Computed values

With LDA, we obtain for Hf/AlN (12 ML)/GaN at −1% strain with In in channel plane 4 (remark: planes in order from the GaN) a sheet density of 43.7 10¹²/cm², a minimum buckling height of the nitride planes of 0.55 angstrom, a 2D electron gas depth of 7.35 angstrom and a sub-band splitting of 1.03 eV.

With PBEsol, we obtain for the −2.4%-strained GaN channel containing indium in plane 4, under an 11 ML aluminum nitride barrier capped with NbC (remark: planes in order from the GaN) a sheet density of 18.3 10¹²/cm², a mean energy barrier height of 2.11 eV, a minimum buckling height of the nitride planes of 0.60 angstrom, a 2D electron gas depth of 7.94 angstrom and a sub-band splitting of 1.18 eV.